Computed values

With DFT (r2SCAN), we obtain for hexagonal SiC (4H, P6₃mc) with 3.0×10²¹ Pb atoms/cm³ occupying 6.25% of the Si positions (charge-neutral periodic doping, hexagonal site bonded to 4 carbon atoms, cell fixed to the undoped r2SCAN lattice, dopant site symmetry 3m, no spin-orbit interaction) (remark: not checked against measurements; another form is close in energy, and other methods may prefer it) a doping-induced shift of the lowest level of the split conduction band edge of -0.140 eV, a Bloch spectral weight of the lowest-lying level of the split CB edge of 22 %, an energy shift on doping of the second-lowest component of the split conduction band minimum of 0.083 eV, a spectral weight of the second-lowest level formed by splitting of the conduction band edge Ec of 31 %, a shift of the third-lowest component of the split CBM relative to the undoped CBM of 0.407 eV and a percentage spectral weight of the third-lowest split CBM level of 29 %.

With LAK on r²SCAN geometries, we obtain for Bi-substituted ZnO (P63mc, Zn-site dopant fraction 1.39%, dopant density 5.9×10²⁰ cm⁻³) (periodic dopants in charge state q = 0, undoped lattice parameters from r2SCAN, w/o SOC) (remark: not checked against measurements) a doping-induced shift of the lowest level of the split conduction band edge of -1.678 eV, a Bloch spectral weight of the lowest-lying level of the split CB edge of 11 %, an energy shift on doping of the second-lowest component of the split conduction band minimum of 0.175 eV and a spectral weight of the second-lowest level formed by splitting of the conduction band edge Ec of 86 %.

With LAK on r²SCAN geometries, we obtain for AlSb (F-43m) with Ge on 6.25% of the Al sites (1.1×10²¹ cm⁻³) (periodic array of neutral dopants, at the undoped r2SCAN+rVV10 lattice, no spin-orbit coupling) (remark: not checked against measurements; the conduction band edge is ill-defined) an energy shift of the lowest minority-spin split CBM level relative to the undoped host of -0.288 eV, a spectral weight of the lowest minority-spin CBM-derived level of 32 %, an energy of the second-lowest minority-spin CBM-derived level relative to the undoped CBM of 0.079 eV and a spectral weight of the second-lowest CBM-derived level (minority spin) of 66 %.

Calculations on S-site-doped 2H-MoS2 (P63/mmc) with an atomic ratio Cl/(S + Cl) of 1% (3.7×10²⁰ cm⁻³) (bulk layered crystal, periodic neutral dopants, undoped r2SCAN+rVV10 lattice, site symmetry m, no SOC) with TASK on r²SCAN+rVV10 geometries (remark: not checked against measurements; another form is close in energy, and other methods may prefer it; the conduction band edge is ill-defined) yield a dopant-induced energy shift of the lowest level arising from conduction-band-edge splitting in the majority-spin channel of -0.077 eV, a spectral weight of the lowest level arising from conduction-band-edge splitting in the majority-spin channel of 21 %, a ΔE on doping (2nd-lowest sublevel of the split CB edge, majority spin) of -0.003 eV, a SW of the second-lowest conduction-band-edge sublevel, majority spin of 63 %, a shift upon doping of the third-lowest split CB-edge level, spin-majority of 0.145 eV and a third-lowest split CB-edge level spectral weight, majority spin of 8 %.